Simulation summary

| Compound | Case | Functional | Remark | Total EI cross section (200 eV) [Å²] | Total EI cross section (500 eV) [Å²] | Total EI cross section (1000 eV) [Å²] |
|---|---|---|---|---|---|---|
| gaseous WF5Cl | name: chloropentafluorotungsten | binary-encounter-Bethe (BEB) theory on G0W0 levels//ωB97X-D3(BJ) | not checked against measurements | 11.2 | 7.30 | 4.62 |